DFT results

Compound & Symmetry & System & Theory & Remark & Result & experiment \\
\hline
Al$_{4}$Rh$_{3}$Pt & Im$\bar{3}$m & - & PBEsol+SOC & - & N(E) within ~0.2 eV of E$_{F}$ 0.541 states/eV per atom & - \\
Al$_{4}$GaN$_{5}$ & Imm2 & at the lattice parameters of InAl$_{4}$N$_{5}$ & PBEsol & - & bulk modulus K 154 GPa & - \\
WPbO$_{4}$ & I4$_{1}$/amd & - & r2SCAN & - & bulk modulus K 72 GPa & WPbO4 (scheelite type, I41/a): bulk modulus = 64 GPa (high-pressure unit-cell compression) \\
VTaCu$_{6}$Te$_{8}$ & P$\bar{4}$m2 & - & r2SCAN & - & directional harmonic mean hole mass ⟨1/m$_{h}$*⟩⁻¹ 0.429 mₑ & - \\
Ga$_{2}$In$_{2}$N$_{3}$As & Pm & - & r2SCAN & - & formation energy -0.04 eV/atom & - \\
In3GaAs2Sb2 & Amm2 & - & r2SCAN & - & average volume per atom 30.3 Å3/atom & - \\
B$_{2}$O$_{3}$-II & - & - & BLYP & doubtful: it includes the strain energy of another functional's geometry & formation energy -2.38 eV/atom & B2O3 (hexagonal, P3121): formation enthalpy = -1272 kJ/mol \\
YCuSi & P4/nmm & at 3 GPa & LDA (VWN) & - & calculated energy band gap 0.00 eV & - \\